DFT results

r²SCAN+rVV10 run on Tl2PoSe4 (I-42d, no. 122) finished: D_calc = 7.32 g/cm3, cohesive energy per atom = 2.79 eV atom⁻¹
DFT (PBE) run on CeTaN3 (Pnma) finished: D_calc = 9.41 g/cm3, energy relative to competing phases = -108 meV/atom, cohesive energy per atom = 6.96 eV atom⁻¹
r²SCAN+rVV10 run on beta-GaS finished: D_calc = 3.91 g/cm3, energy relative to competing phases = -92 meV/atom, cohesive energy per atom = 3.83 eV atom⁻¹; vs experiment: density 3.75 g/cm³ (hexagonal)
r²SCAN+rVV10 run on CO2 (Cmce) finished: D_calc = 1.81 g/cm3, energy relative to competing phases = 9 meV/atom, cohesive energy per atom = 5.84 eV atom⁻¹; vs experiment: CO2 (cubic, Pa-3): density 1.56 g/cm³ (194 K)
r2SCAN meta-GGA run on Na2Ta4W5H10 (I4/mmm, no. 139) finished: D_calc = 12.03 g/cm3, cohesive energy per atom = 4.76 eV atom⁻¹, total DOS at the Fermi energy = 0.222 per eV per atom
r2SCAN meta-GGA run on SmTl9 (C2/m, no. 12) finished: D_calc = 11.27 g/cm3, total DOS at the Fermi energy = 0.577 per eV per atom
r2SCAN meta-GGA run on Rb3AuO (Cmcm), no spin finished: D_calc = 4.84 g/cm3, cohesive energy per atom = 2.46 eV atom⁻¹
r2SCAN meta-GGA run on Sr3SiO3 (I-42m, no. 121) finished: D_calc = 4.35 g/cm3, energy relative to competing phases = 57 meV/atom, cohesive energy per atom = 5.22 eV atom⁻¹
r²SCAN+U run on Mg2MnWO6 (P2_1/c, no. 14) finished: D_calc = 5.95 g/cm3, energy relative to competing phases = 70 meV/atom
r²SCAN+rVV10 run on NiCoO3 (R-3) finished: D_calc = 6.35 g/cm3, energy relative to competing phases = -3 meV/atom, cohesive energy per atom = 4.95 eV atom⁻¹, total DOS at the Fermi energy = 0.36 per eV per atom
r2SCAN meta-GGA run on NaLaRu2O6 (R32) finished: D_calc = 6.54 g/cm3, cohesive energy per atom = 5.40 eV atom⁻¹, total DOS at the Fermi energy = 0.296 per eV per atom
r²SCAN+rVV10 run on Ag2CoBr4 (I-42m, no. 121) finished: D_calc = 4.87 g/cm3, energy relative to competing phases = 56 meV/atom, cohesive energy per atom = 2.93 eV atom⁻¹